α-cristobalite SiO2(101) with 4.9 single silanols per nm², band of the Si-O stretch of O bonded to Hf and Si (mixed with the Hf-O stretch of O bonded to Hf and Si; one mode per cell) at the reacting site after the step O-SiMe3* + HfCl4 → O-HfCl3* + SiMe3Cl (earlier: SiMe3(NMe2) binds at O-H and loses NMe2 as HNMe2), 1.6 nm² cell; rev-vdW-DF2 (remark: the product may have lower forms); mean length of the bonds involved in the stretch: 1.631 angstrom
zincblende gallium monoarsenide, N(As)–v(Ga) pair, charge -3, C3v symmetry, atom: the defect's N, with 3 Ga as neighbours; DFT-r2SCAN; on-site IFC along the stiffest principal axis (rest of the lattice fixed): 18.3 eV/Å²; on-site IFC (intermediate axis, other atoms fixed): 18.3 eV/Å²; minimum principal value of the onsite force-constant tensor Φii (all other atoms clamped): 3.29 eV/Å²